Relaxed structures from a DFT study of O on As's site at the B core of the 90° Shockley partial in BAs (F-43m)

They can include metastable forms and reference structures, such as a clean host or a free molecule. Learned potentials proposed many of the starting structures, and made any amorphous part.

The defect in the dipole's cell (As287B288O, charge +1), relaxed in r2SCAN:
576
Lattice="16.5858 -16.6472 0.0114 18.557 16.6472 -0.0169 0 0 13.5337" pbc="T T T"
As 17.331 -14.207 0.022
B 19.244 -13.497 0.021
As 13.289 -11.44 0.015
As 19.156 -11.426 0.012
B 15.242 -10.736 0.016
B 21.075 -10.704 0.004
As 9.283 -8.675 0.017
As 15.205 -8.653 0.012
B 17.164 -7.965 0.01
As 17.181 -5.889 0.011
B 24.934 -5.269 0.015
B 7.262 -5.159 0.011
B 13.264 -5.165 0.01
B 19.145 -5.204 0.006
As 24.967 -3.215 0.027
As 7.197 -3.063 0.006
As 13.342 -3.075 0.014
As 19.226 -3.13 0.009
B 21.198 -2.452 -0.001
B 3.213 -2.431 0.025
B 15.358 -2.41 0.013
As 15.576 -0.337 0.03
B 0.987 0.351 0.033
B 17.561 0.351 0.009
As 17.793 2.422 0.016
As 30 2.376 0.016
As 6.495 2.488 0.009
B 25.824 3.014 0.035
B 19.781 3.116 0.01
B 31.941 3.128 0.009
B 14.011 3.185 0.017
As 25.849 5.134 0.017
As 19.881 5.191 0.013
B 27.841 5.848 0.005
B 15.955 5.903 0.047
B 21.868 5.875 0.012
As 16.034 7.953 0.015
As 21.904 7.961 0.009
B 12.19 8.621 0.011
B 17.981 8.652 0.01
B 23.875 8.658 0.012
As 12.181 10.666 0.033
As 17.969 10.722 0.004
As 23.861 10.756 0.005
B 14.1 11.361 -0.003
B 19.909 11.427 0.003
As 19.835 13.504 0.002
B 15.94 14.172 -0.007
B 26.908 -2.588 0.108
As 2.99 -0.341 0.066
B 6.75 0.4 0.084
As 12.063 2.672 0.071
As 13.973 5.214 0.064
B 11.611 0.67 0.348
As 27.215 -0.591 0.411
B 9.968 0.663 1.021
As 29.491 -0.56 1.544
As 9.375 2.668 1.547
As 10.307 -2.992 1.594
B 7.376 5.972 1.63
As 14.411 -14.215 1.709
B 16.337 -13.501 1.712
As 16.24 -11.428 1.706
As 22.05 -11.4 1.687
B 12.259 -10.78 1.706
B 18.178 -10.731 1.703
As 12.237 -8.667 1.699
As 18.139 -8.66 1.699
As 23.932 -8.651 1.667
B 8.291 -7.959 1.71
B 14.213 -7.964 1.705
B 20.081 -7.963 1.695
B 25.875 -8.022 1.687
As 25.879 -5.987 1.7
As 14.23 -5.868 1.706
As 20.096 -5.9 1.697
As 8.292 -5.832 1.698
B 16.214 -5.192 1.704
B 22.046 -5.222 1.692
B 10.282 -5.115 1.651
As 22.113 -3.155 1.696
As 4.243 -3.103 1.718
As 16.296 -3.112 1.71
B 29.702 -2.588 1.696
B 24.066 -2.498 1.712
B 6.198 -2.361 1.73
B 18.287 -2.427 1.701
B 12.384 -2.332 1.684
As 18.484 -0.354 1.695
As 24.239 -0.413 1.681
B 20.485 0.34 1.669
B 33.231 0.344 1.683
B 14.7 0.371 1.733
As 14.904 2.443 1.716
As 20.744 2.409 1.693
As 3.643 2.453 1.705
B 28.874 2.983 1.704
B 16.863 3.124 1.71
B 22.78 3.074 1.694
B 5.522 3.194 1.687
As 28.829 5.122 1.695
As 16.949 5.194 1.708
As 22.856 5.166 1.699
B 24.858 5.834 1.718
B 18.916 5.889 1.701
As 13.08 7.887 1.72
As 18.96 7.963 1.699
As 24.877 7.956 1.704
B 15.046 8.595 1.703
B 20.92 8.66 1.698
As 15.047 10.674 1.7
As 20.908 10.744 1.696
B 16.977 11.393 1.694
B 22.863 11.457 1.697
As 16.911 13.47 1.687
B 18.824 14.188 1.691
As 18.615 16.284 1.697
B 27.806 -5.327 1.754
As 27.801 -3.298 1.797
As 12.731 -0.255 1.777
B 3.966 0.375 1.769
As 26.739 2.312 1.776
B 11.225 3.592 1.765
B 12.877 5.785 1.814
As 6.035 -0.264 1.871
B 26.195 0.281 1.938
O 11.399 5.186 2.04
As 9.847 -0.204 3.031
As 8.429 5.281 3.243
B 10.465 5.817 3.21
B 9.405 -2.277 3.288
As 32.279 -0.388 3.342
B 23.305 0.301 3.344
B 30.237 0.308 3.316
B 8.353 3.279 3.251
As 10.304 7.906 3.323
As 17.335 -14.206 3.402
B 19.246 -13.492 3.404
As 13.284 -11.447 3.396
As 19.159 -11.427 3.392
B 15.239 -10.741 3.395
B 21.082 -10.722 3.382
As 9.28 -8.679 3.398
As 15.204 -8.658 3.394
As 21.042 -8.667 3.382
B 17.163 -7.968 3.391
B 22.974 -7.986 3.367
B 11.251 -7.948 3.386
As 17.181 -5.892 3.392
As 22.975 -5.947 3.379
As 11.258 -5.827 3.369
B 24.918 -5.329 3.382
B 19.144 -5.204 3.388
B 7.31 -5.105 3.399
B 13.252 -5.15 3.397
As 24.933 -3.307 3.393
As 30.642 -3.216 3.407
As 13.309 -3.051 3.408
As 19.224 -3.132 3.389
As 7.297 -2.966 3.393
B 3.196 -2.435 3.401
B 15.342 -2.404 3.406
B 21.188 -2.448 3.384
As 21.352 -0.372 3.372
As 2.971 -0.342 3.415
As 15.557 -0.332 3.446
B 0.995 0.353 3.389
B 11.787 0.422 3.445
B 17.567 0.352 3.413
As 17.8 2.423 3.4
As 23.715 2.361 3.415
As 29.968 2.384 3.376
As 12.037 2.518 3.387
As 6.477 2.554 3.389
B 13.991 3.131 3.418
B 19.79 3.114 3.389
B 31.928 3.118 3.376
As 25.843 5.128 3.435
As 14.047 5.184 3.422
As 19.888 5.192 3.39
B 27.84 5.84 3.396
B 15.995 5.885 3.39
B 21.875 5.877 3.389
As 16.036 7.942 3.392
As 21.912 7.97 3.387
B 12.197 8.638 3.404
B 17.98 8.648 3.388
B 23.889 8.674 3.391
As 12.19 10.664 3.421
As 17.967 10.718 3.386
As 23.886 10.787 3.385
B 14.1 11.375 3.397
B 19.904 11.423 3.384
As 19.827 13.498 3.381
B 15.938 14.175 3.377
B 26.828 -2.6 3.505
B 25.814 3.007 3.477
B 6.928 0.562 3.697
As 26.516 -0.596 3.809
B 8.57 0.564 4.412
As 24.227 -0.57 4.927
As 9.197 2.523 4.933
As 23.952 -8.664 5.043
B 25.897 -8.046 5.043
As 10.291 -2.993 5.04
B 33.222 0.344 5.046
B 7.432 5.951 4.984
As 14.396 -14.218 5.088
B 16.33 -13.507 5.092
As 16.236 -11.432 5.088
As 22.075 -11.395 5.061
B 12.282 -10.747 5.087
B 18.175 -10.736 5.083
As 12.252 -8.65 5.078
As 18.135 -8.665 5.082
B 8.289 -7.964 5.091
B 14.221 -7.955 5.083
B 20.077 -7.973 5.074
As 25.89 -5.993 5.068
As 14.237 -5.866 5.083
As 20.088 -5.913 5.078
As 8.29 -5.84 5.086
B 27.812 -5.313 5.119
B 16.22 -5.192 5.084
B 22.032 -5.246 5.07
B 10.274 -5.117 5.065
As 22.083 -3.196 5.074
As 4.223 -3.122 5.085
As 16.305 -3.116 5.088
B 24.024 -2.585 5.068
B 29.662 -2.512 5.086
B 6.158 -2.368 5.083
B 18.294 -2.426 5.083
B 12.337 -2.335 5.121
As 18.496 -0.353 5.095
As 29.481 -0.416 5.054
B 20.475 0.346 5.073
B 3.846 0.371 5.12
As 14.895 2.429 5.11
As 20.732 2.416 5.086
As 3.643 2.461 5.084
B 16.863 3.116 5.093
B 22.749 3.096 5.085
B 28.955 3.087 5.095
B 5.531 3.21 5.083
B 11.141 3.164 5.086
As 11.209 5.211 5.056
As 16.953 5.19 5.088
As 22.845 5.179 5.086
As 28.879 5.176 5.083
B 13.138 5.89 5.114
B 18.919 5.884 5.082
B 24.844 5.857 5.101
As 13.152 7.941 5.093
As 18.959 7.959 5.08
As 24.871 7.966 5.087
B 15.084 8.633 5.084
B 20.919 8.653 5.079
As 15.074 10.688 5.079
As 20.903 10.736 5.075
B 16.992 11.412 5.077
B 22.855 11.443 5.075
As 16.924 13.486 5.071
B 18.837 14.197 5.072
As 18.632 16.29 5.06
As 27.799 -3.281 5.157
As 5.798 -0.286 5.175
As 12.498 -0.244 5.246
B 14.582 0.369 5.155
As 26.988 2.347 5.165
B 27.531 0.304 5.325
As 8.676 -0.264 6.412
B 22.986 -7.971 6.74
B 9.136 -2.325 6.668
As 21.43 -0.381 6.729
As 32.358 -0.378 6.748
B 23.483 0.301 6.699
B 30.415 0.303 6.715
As 23.753 2.37 6.746
B 8.35 3.256 6.659
As 8.334 5.279 6.695
B 10.253 5.945 6.722
As 10.259 7.967 6.74
As 17.333 -14.204 6.786
B 19.246 -13.496 6.784
As 13.289 -11.439 6.782
As 19.166 -11.425 6.768
B 15.242 -10.735 6.781
B 21.091 -10.705 6.753
As 9.281 -8.675 6.784
As 15.204 -8.651 6.778
As 21.048 -8.654 6.762
B 11.256 -7.958 6.768
B 17.163 -7.965 6.775
As 17.18 -5.888 6.777
As 22.992 -5.924 6.758
As 11.271 -5.848 6.751
B 24.941 -5.282 6.764
B 7.257 -5.168 6.778
B 13.263 -5.168 6.775
B 19.144 -5.203 6.771
As 24.971 -3.223 6.785
As 30.644 -3.228 6.762
As 7.19 -3.077 6.771
As 13.341 -3.08 6.779
As 19.225 -3.129 6.776
B 21.198 -2.451 6.764
B 3.215 -2.43 6.791
B 15.358 -2.415 6.78
As 2.99 -0.339 6.831
As 15.577 -0.343 6.798
B 17.561 0.35 6.776
B 0.988 0.354 6.798
B 6.744 0.393 6.846
As 17.797 2.421 6.785
As 30 2.376 6.782
As 6.495 2.486 6.769
As 12.074 2.544 6.809
B 25.824 3.013 6.802
B 19.784 3.116 6.778
B 31.941 3.129 6.776
B 14.008 3.173 6.791
As 25.846 5.134 6.784
As 14.089 5.221 6.799
As 19.884 5.191 6.778
B 27.839 5.847 6.772
B 16.025 5.9 6.786
B 21.868 5.874 6.778
As 16.054 7.96 6.778
As 21.902 7.96 6.775
B 12.194 8.634 6.779
B 17.993 8.658 6.773
B 23.873 8.654 6.778
As 12.185 10.672 6.795
As 17.976 10.729 6.77
As 23.858 10.752 6.771
B 14.106 11.37 6.763
B 19.913 11.431 6.769
As 19.838 13.507 6.768
B 15.943 14.177 6.76
B 26.908 -2.588 6.872
B 11.608 0.567 7.074
As 27.214 -0.592 7.176
B 9.954 0.564 7.764
As 29.492 -0.558 8.31
As 9.33 2.54 8.292
As 22.041 -11.4 8.443
As 23.933 -8.651 8.43
B 25.873 -8.003 8.435
B 10.281 -5.119 8.418
As 10.304 -3.001 8.361
As 24.24 -0.416 8.445
B 20.485 0.34 8.436
B 5.52 3.193 8.448
As 11.212 5.304 8.429
B 7.36 5.968 8.379
As 14.412 -14.213 8.476
B 16.339 -13.5 8.477
As 16.243 -11.427 8.469
B 12.259 -10.779 8.473
B 18.182 -10.73 8.462
As 12.237 -8.665 8.466
As 18.14 -8.66 8.463
B 8.29 -7.961 8.477
B 14.213 -7.963 8.473
B 20.082 -7.964 8.455
As 25.876 -5.978 8.458
As 14.229 -5.866 8.475
As 20.098 -5.9 8.46
As 8.29 -5.835 8.465
B 27.806 -5.323 8.516
B 16.214 -5.192 8.472
B 22.048 -5.222 8.451
As 22.114 -3.156 8.459
As 4.244 -3.103 8.485
As 16.295 -3.113 8.479
B 29.703 -2.585 8.462
B 24.068 -2.503 8.472
B 6.2 -2.365 8.497
B 18.286 -2.427 8.468
B 12.387 -2.349 8.456
As 18.483 -0.354 8.463
As 12.732 -0.282 8.544
B 33.233 0.346 8.45
B 3.966 0.375 8.535
B 14.698 0.364 8.501
As 26.739 2.312 8.542
As 14.905 2.437 8.482
As 20.744 2.41 8.462
As 3.643 2.453 8.47
B 28.874 2.983 8.47
B 16.866 3.124 8.478
B 22.779 3.073 8.461
B 11.18 3.305 8.458
As 28.829 5.122 8.462
As 16.966 5.194 8.478
As 22.852 5.165 8.468
B 24.856 5.833 8.486
B 13.145 5.935 8.476
B 18.925 5.889 8.472
As 13.162 7.97 8.471
As 18.964 7.965 8.468
As 24.875 7.955 8.471
B 15.091 8.655 8.468
B 20.922 8.661 8.466
As 15.074 10.709 8.465
As 20.909 10.745 8.463
B 16.994 11.417 8.461
B 22.863 11.456 8.464
As 16.921 13.484 8.454
B 18.831 14.198 8.458
As 18.619 16.29 8.464
As 27.801 -3.296 8.563
As 6.034 -0.267 8.636
B 26.195 0.28 8.703
As 9.849 -0.232 9.802
B 8.349 3.275 10.008
As 8.322 5.296 10.049
B 21.07 -10.719 10.139
As 21.035 -8.665 10.145
B 22.963 -7.978 10.123
As 22.971 -5.941 10.143
As 11.257 -5.825 10.139
B 24.913 -5.322 10.143
B 21.189 -2.449 10.15
B 9.405 -2.292 10.063
As 21.352 -0.373 10.139
As 32.28 -0.385 10.109
B 23.306 0.299 10.109
B 30.237 0.309 10.083
As 29.969 2.384 10.143
As 12.031 2.483 10.145
B 31.929 3.118 10.143
B 10.228 5.985 10.08
As 10.251 7.999 10.127
As 19.829 13.5 10.148
B 15.94 14.178 10.143
As 17.336 -14.205 10.17
B 19.246 -13.492 10.17
As 13.285 -11.447 10.162
As 19.152 -11.427 10.157
B 15.242 -10.741 10.161
As 9.28 -8.678 10.166
As 15.205 -8.658 10.16
B 17.165 -7.969 10.157
B 11.25 -7.947 10.155
As 17.182 -5.893 10.159
B 19.145 -5.205 10.154
B 7.309 -5.108 10.167
B 13.252 -5.149 10.171
As 24.931 -3.302 10.159
As 30.642 -3.211 10.174
As 19.225 -3.133 10.156
As 7.297 -2.97 10.162
As 13.308 -3.049 10.185
B 3.198 -2.434 10.169
B 15.342 -2.404 10.177
As 2.974 -0.342 10.183
As 15.556 -0.332 10.216
B 0.997 0.355 10.158
B 11.791 0.403 10.218
B 17.566 0.353 10.182
As 17.798 2.425 10.169
As 23.716 2.36 10.181
As 6.469 2.556 10.157
B 25.814 3.006 10.244
B 13.978 3.142 10.168
B 19.789 3.114 10.159
As 25.842 5.128 10.202
As 14.062 5.205 10.168
As 19.881 5.193 10.166
B 27.84 5.84 10.163
B 16.006 5.889 10.167
B 21.871 5.877 10.162
As 16.045 7.952 10.159
As 21.91 7.97 10.157
B 12.195 8.638 10.163
B 17.986 8.652 10.159
B 23.888 8.673 10.159
As 12.19 10.669 10.184
As 17.971 10.724 10.153
As 23.885 10.785 10.153
B 14.103 11.38 10.162
B 19.907 11.425 10.153
B 26.828 -2.6 10.271
B 6.928 0.563 10.463
As 26.516 -0.595 10.577
B 8.572 0.564 11.174
As 24.228 -0.569 11.695
As 9.191 2.528 11.69
B 7.346 5.97 11.74
As 22.024 -11.394 11.843
As 12.253 -8.65 11.846
As 23.924 -8.646 11.813
B 20.075 -7.973 11.842
B 25.855 -7.984 11.811
As 20.087 -5.913 11.845
B 22.031 -5.244 11.837
B 10.275 -5.114 11.838
As 22.082 -3.195 11.842
As 10.292 -2.988 11.817
B 24.024 -2.584 11.837
As 29.481 -0.415 11.822
B 20.476 0.345 11.84
B 33.222 0.344 11.814
B 11.124 3.182 11.829
As 11.179 5.228 11.765
As 28.88 5.176 11.85
B 15.081 8.634 11.85
B 20.917 8.653 11.85
As 15.072 10.688 11.845
As 20.903 10.736 11.844
B 16.99 11.412 11.844
B 22.855 11.444 11.844
As 16.923 13.485 11.838
B 18.836 14.197 11.84
As 18.631 16.289 11.827
As 14.396 -14.218 11.855
B 16.33 -13.507 11.86
As 16.235 -11.433 11.856
B 12.284 -10.747 11.854
B 18.174 -10.736 11.852
As 18.134 -8.665 11.85
B 8.289 -7.963 11.859
B 14.222 -7.956 11.852
As 25.873 -5.953 11.854
As 14.238 -5.867 11.852
As 8.291 -5.838 11.855
B 27.81 -5.313 11.888
B 16.221 -5.192 11.852
As 27.799 -3.279 11.926
As 4.224 -3.121 11.854
As 16.306 -3.115 11.856
B 29.662 -2.512 11.854
B 6.161 -2.365 11.852
B 18.295 -2.427 11.85
B 12.334 -2.319 11.904
As 18.496 -0.353 11.862
As 5.805 -0.284 11.944
B 3.849 0.37 11.889
B 14.581 0.38 11.922
As 26.988 2.347 11.932
As 14.885 2.441 11.868
As 20.731 2.416 11.854
As 3.639 2.458 11.854
B 16.854 3.12 11.86
B 22.749 3.095 11.852
B 28.956 3.087 11.862
B 5.526 3.211 11.855
As 16.924 5.192 11.875
As 22.846 5.179 11.854
B 13.11 5.905 11.856
B 18.903 5.885 11.863
B 24.845 5.857 11.869
As 13.143 7.948 11.852
As 18.955 7.959 11.852
As 24.872 7.966 11.855
As 12.498 -0.213 12.03
B 27.531 0.303 12.093
As 8.696 -0.221 13.198
B 10.059 6.063 13.168
B 9.146 -2.299 13.447
B 8.349 3.261 13.42
As 21.04 -8.651 13.535
B 11.257 -7.957 13.536
B 22.976 -7.965 13.517
As 22.987 -5.918 13.531
As 11.272 -5.847 13.52
As 30.641 -3.233 13.53
As 21.431 -0.381 13.497
As 32.356 -0.381 13.515
B 23.484 0.302 13.467
B 30.414 0.302 13.483
As 23.754 2.371 13.513
As 8.278 5.275 13.457
As 10.251 7.996 13.518
